| formula | space group | theory | average volume per atom [A^3/atom] |
|---|---|---|---|
| Al2Zn9Mg3 | Immm | r2SCAN | 16 |
| Cd5STe4 | I-4m2 | r2SCAN | 33 |